First-principles data

Sn3Br2I4 (P-3m1), Se substituting for Br, 12.5% Se
functional: DD-r2SCANH
remark: doubtful
M_tot per cell: 0.500 μB
highest spin magnetic moment among all atomic sites: 0.118 μB

La2CuSi2 (C2/m), (010) surface, 4.2 Å film
functional: DFT-r2SCAN
calculated energy gap: 0.00 eV